Simulation summary

Compound	Space group	Case	experiment	Theory	Result
triclinic NbBrCl4	No. 2	-	-	r²SCAN+rVV10	net magnetic moment 0.00 μB per atom
hexagonal Ga2CuAgO4	No. 187	(10-10) facet	-	r²SCAN+rVV10	surface energy 1.10 J/m²
orthorhombic Al2Co3B2	No. 65	no spin	-	r²SCAN+rVV10	density 6.29 g/cm³; cohesive energy 5.33 eV/atom; states at Fermi level 0.583 per eV per atom
wurtzite magnesium selenide	-	-	MgSe (zincblende, F-43m): band gap = 4.0 eV	HSE06 hybrid DFT	computed least direct gap 3.68 eV; computed band gap with spin-orbit coupling 3.56 eV
half-Heusler SnAuSc	No. 216	-	-	r²SCANh	formation energy -0.88 eV per atom
trigonal Ti8YLa7Sb8O48	No. 149	-	-	HSE06 hybrid DFT	net magnetic moment 0.00 μB per atom
Tl2AsSe	P4/mmm	-	-	r2SCAN meta-GGA	shear modulus 24 GPa; Young's modulus 64 GPa
full-Heusler BiAuSr2	-	(110) facet	-	r²SCAN+rVV10	surface energy 0.67 J/m²
La4PdCu3	Pmm2	-	-	r2SCAN meta-GGA	shear modulus 10 GPa; Young's modulus 27 GPa
trigonal ordered CdSe0.5S0.5	No. 156	-	-	HSE06 with spin-orbit coupling where it matters, at 300 K	density-of-states mass of the holes in HSE06 0.67 mₑ
Cu2SiS3	Cmc21	-	-	HSE06 hybrid DFT	formation energy -0.58 eV per atom
Fe2CoSn	F-43m	-	-	r2SCAN meta-GGA	net magnetic moment 1.59 μB per atom